{"formula": "TlInI2", "sg": "Amm2", "xc": "r²SCAN+rVV10 shifted to the HSE06 gap", "index of refraction for a-polarized light (589 nm)": 3.43, "refractive index along the b axis at 589 nm": 3.08, "c-axis refractive index at 589 nm": 3.13}
{"formula": "MnZrSnO6", "sg": "P42nm", "xc": "r²SCAN+U shifted to the HSE06 gap", "calculated absorption threshold measured from the band-gap energy [eV]": 0.73, "direct absorption edge (α = 10 μm⁻¹) [eV]": 3.84, "α at 589 nm (direct transitions only) [per μm]": 0.00, "ideal PCE at 0.5 μm absorber thickness (direct transitions only) [%]": 1.5}
{"formula": "tetragonal Ni4InSn6", "sg": "I-42m", "xc": "r2SCAN meta-GGA", "closest Ni–Sn contact distance [Å]": 2.52, "closest In–Sn contact distance [Å]": 3.11}
{"formula": "orthorhombic HoSeF", "sg": "Pnma", "xc": "r2SCAN meta-GGA", "electron effective mass along the a axis [m0]": 0.66, "electron effective mass m_e* along the b direction [m0]": 2.0, "conduction-band effective mass along c [m0]": 22}
{"formula": "monoclinic PdMo6Te6", "sg": "C2", "xc": "r²SCAN+rVV10", "nearest-neighbour spacing d(Mo–Mo) [Å]": 2.63, "closest Pd–Te contact distance [Å]": 2.65, "closest Mo–Te contact distance [Å]": 2.77}
{"formula": "monoclinic C4H5CdN2O4P", "sg": "P2_1/c", "xc": "r²SCAN+rVV10", "E_hull [meV atom⁻¹]": 209, "cohesive energy per atom [eV per atom]": 4.75, "D_calc [g/cm^3]": 2.65}
{"formula": "hexagonal Mg15Sn", "sg": "P-6m2", "xc": "r2SCAN meta-GGA", "reflectance at 450 nm [%]": 89, "reflectance at 550 nm [%]": 89, "reflectance at 633 nm [%]": 88, "reflectance at 650 nm [%]": 88}
{"formula": "rhombohedral manganese (Mn)", "sg": "R3c", "measured": "Mn (β, P4332): formation enthalpy = 2 kJ/mol, or 0.021 eV/atom (298 K)", "xc": "r2SCAN meta-GGA", "ΔH_f [eV per atom]": 0.1}
{"formula": "Cu3GaF8", "sg": "P21", "xc": "r²SCAN+U", "depth of the opposite-spin VBM below the overall VBM [eV]": 0.97, "fully spin-polarised energy range at the bottom of the conduction band [eV]": 1.72}
{"formula": "monoclinic Sr2PdTeO6", "sg": "C2/m", "xc": "r2SCAN meta-GGA", "effective mass of electrons [m0]": 2.70}
{"formula": "tetragonal CuCrTeO6", "sg": "P4_2nm", "xc": "r2SCAN meta-GGA", "saturation magnetisation μ_0M_s [T]": 0.13, "P(E_F) [%]": 100}
{"formula": "monoclinic Li2Cu2PoO6", "sg": "C2/m", "xc": "r2SCAN meta-GGA", "E_hull [meV atom⁻¹]": 86, "cohesive energy per atom [eV per atom]": 3.88, "D_calc [g/cm^3]": 5.84, "DFT+SOC formation energy [eV per atom]": -1.078}
{"formula": "orthorhombic triiron silicide (Fe3Si)", "sg": "Immm", "xc": "r2SCAN meta-GGA", "Si atomic magnetic moment μ(Si) [μ_B]": -0.11}
{"formula": "triclinic Zr2ON2", "sg": "P1", "xc": "r2SCAN meta-GGA", "electron mass 10° off the [110] direction [m0]": 0.62, "electron mass 13° off the [1−1−1] direction [m0]": 0.70, "electron effective mass m_e* at 22° from the (001) normal [m0]": 0.80}
{"formula": "tetragonal LiLaSb2", "sg": "P4/nmm", "xc": "r²SCAN+rVV10", "electric field gradient (EFG) V_zz at lithium nuclei [×10²¹ V/m²]": -0.01, "electric field gradient (EFG) V_zz at lanthanum nuclei [×10²¹ V/m²]": 7.30, "electric field gradient asymmetry η at the lanthanum nucleus": 0.00, "magnitude of e²qQ/h at the La site [MHz]": 36.3, "highest La NQR frequency [MHz]": 7.79}
{"formula": "rhombohedral CaCr4O8", "sg": "R-3m", "xc": "r²SCAN+U", "electric field gradient (EFG) V_zz at calcium nuclei [×10²¹ V/m²]": -3.46, "electric field gradient asymmetry η at the calcium nucleus": 0.00, "magnitude of e²qQ/h at the Ca site [MHz]": 3.41, "highest Ca NQR frequency [MHz]": 0.731}
{"formula": "monoclinic Ca2NiN2", "sg": "C2/m", "xc": "r2SCAN meta-GGA", "bulk/shear modulus ratio": 2.11, "longitudinal wave velocity [km/s]": 6.03, "transverse elastic wave velocity v_t [km/s]": 3.25, "average sound velocity [km/s]": 3.62, "Debye temperature [K]": 437, "minimal lattice thermal conductivity (k_min) [W m⁻¹ K⁻¹]": 1.1}
{"formula": "Sr2In3PaSe6", "sg": "C2/m", "xc": "r²SCAN+rVV10", "E_hull [meV atom⁻¹]": 72, "cohesive energy per atom [eV per atom]": 4.27, "D_calc [g/cm^3]": 5.57, "DFT+SOC formation energy [eV per atom]": -1.361}
{"formula": "CrFe2Pd9", "sg": "P4/mmm", "xc": "r2SCAN meta-GGA", "V/N [Å³/atom]": 15}
{"formula": "rhombohedral Sb2SeBr", "sg": "R-3m", "xc": "r²SCAN+rVV10", "occupation n_5s per Sb atom": 1.9, "normalized first moment of the occupied Sb 5s projected density of states about the VBM [eV]": -8.79, "occupation n_5p per Sb atom": 2.7, "occupation n_4p per Se atom": 4.4, "normalized first moment of the occupied Se 4p projected density of states about the VBM [eV]": -3.60, "occupation n_4p per Br atom": 5.3}
{"formula": "monoclinic CaCu3Si2", "sg": "C2/m", "xc": "r2SCAN meta-GGA", "PDOS(E_F) of calcium 3d orbitals per eV per atom of Ca": 0.40, "PDOS(E_F) of copper 3d orbitals per eV per atom of Cu": 0.16, "PDOS(E_F) of silicon 3p orbitals per eV per atom of Si": 0.61}
{"formula": "orthorhombic RbPbNpO6", "sg": "Imma", "xc": "r2SCAN meta-GGA", "electric field gradient (EFG) V_zz at neptunium nuclei [×10²¹ V/m²]": -38.7, "electric field gradient asymmetry η at the neptunium nucleus": 0.18}
{"formula": "Tl4PbU3O12", "sg": "Im-3m", "xc": "HSE06 hybrid DFT", "calculated E_gap with SO coupling [eV]": 2.88}
{"formula": "tetragonal TiGaAl", "sg": "I4_1/amd", "xc": "r2SCAN meta-GGA", "worst-axis resistivity scaling figure of merit ρ_0 × λ [×10⁻¹⁶ Ω m²]": 29.4}